{"formula": "CsHgRhF6", "sg": "No. 149", "xc": "DFT-HSE06", "calculated energy gap [eV]": 3.57}
{"formula": "W3Al8", "sg": "C2/m", "xc": "DFT-r2SCAN", "11 component of the elastic stiffness tensor in Voigt notation [GPa]": 341, "12 component of the elastic stiffness tensor in Voigt notation [GPa]": 94.7, "13 component of the elastic stiffness tensor in Voigt notation [GPa]": 66.0, "22 component of the elastic stiffness tensor in Voigt notation [GPa]": 286, "23 component of the elastic stiffness tensor in Voigt notation [GPa]": 119, "33 component of the elastic stiffness tensor in Voigt notation [GPa]": 290}